Computed values

Calculations on Sc3MgRu4 [R-3m, No. 166] with r²SCAN yield a maximum ρλ over the transport axes of 11.4 ×10⁻¹⁶ Ω m².
Calculations on NiIrCu2 [P4mm, No. 99] with r²SCAN yield a maximum ρλ over the transport axes of 15.3 ×10⁻¹⁶ Ω m² and a transport spin polarization of 55 %.
Calculations on Ba2Zn6Ga3 [P-62m] with r²SCAN yield a maximum ρλ over the transport axes of 40.6 ×10⁻¹⁶ Ω m².
With r²SCAN, we obtain for LaScPt2Zn [I-4m2, No. 119] a maximum ρλ over the transport axes of 18.2 ×10⁻¹⁶ Ω m².
With r²SCAN, we obtain for BaLaNi10 [Pmmm] a maximum ρλ over the transport axes of 16.6 ×10⁻¹⁶ Ω m² and a transport spin polarization of 10 %.
Calculations on YbRh3B2 [P6/mmm, No. 191] with r²SCAN yield a maximum ρλ over the transport axes of 31.3 ×10⁻¹⁶ Ω m².
Calculations on Ta4AlC2S [P-6m2] with r²SCAN yield a maximum ρλ over the transport axes of 69.9 ×10⁻¹⁶ Ω m².
With r²SCAN, we obtain for La6Ag5Sn [Immm, No. 71] a maximum ρλ over the transport axes of 25.4 ×10⁻¹⁶ Ω m².
Calculations on Eu2PtSi3 [P6/mmm, No. 191] with r²SCAN yield a maximum ρλ over the transport axes of 25.6 ×10⁻¹⁶ Ω m² and a transport spin polarization of -11 %.
With r²SCAN, we obtain for SrIr6In12 [R-3m, No. 166] a maximum ρλ over the transport axes of 26.5 ×10⁻¹⁶ Ω m².
Calculations on GdCuAl [P-62m, No. 189] with r²SCAN yield a maximum ρλ over the transport axes of 25.3 ×10⁻¹⁶ Ω m² and a transport spin polarization of -36 %.
With r²SCAN, we obtain for Sc2Ni3Si5 [Ibam, No. 72] a maximum ρλ over the transport axes of 32.5 ×10⁻¹⁶ Ω m².